Ca15CdGe16O48 [Cm] by r2SCANh → mean atomic volume 10.2 A^3/atom
LiMgAlSe3 [Cc] by r2SCAN meta-GGA → computed bandgap 3.52 eV
zincblende beryllium polonide (110) surface by r2SCAN+rVV10 → depth of the conduction band minimum below the vacuum level in semilocal DFT 2.97 eV, ionization energy (IE) calculated with a semilocal XC functional 4.85 eV
CuCd2GaS4 [Pmn2_1] by r2SCAN meta-GGA → mean atomic volume 21.8 A^3/atom
orthorhombic zinc silicon nitride [Pna2_1] by r2SCAN+rVV10 → magnetic moment per atom 0.00 μB/atom
K6HgSe4 [P6_3mc] by DD-RSH-CAM with spin-orbit coupling → computed bandgap 3.19 eV
Pd2Sb3Se [P-3m1] by r2SCAN+rVV10 → K_0 68 GPa
β-tellurium trioxide by HSE06 hybrid DFT → magnetic moment per atom 0.00 μB/atom
TaW3 [Immm], interstitial C by r2SCAN meta-GGA → interstitial carbon binding energy -0.80 eV, V(host + one C atom) − V(host) 9.1 Å³, change in the cell's net magnetic moment due to a single carbon interstitial 0.00 Bohr magnetons
Cd2ZnTe3 (010) surface [Cc] by r2SCAN meta-GGA → ionisation energy 5.51 eV
SrCoN [P4_2/mmc], neutral nitrogen vacancy (VN), N-rich growth conditions by r2SCAN meta-GGA → defect formation enthalpy ΔH_f 4.06 eV
IrGa3 [P4_2/mnm], interstitial hydrogen (H_i) by r2SCAN meta-GGA → V(host + one H atom) − V(host) 4.5 Å³, change in the cell's net magnetic moment due to a single hydrogen interstitial 0.00 Bohr magnetons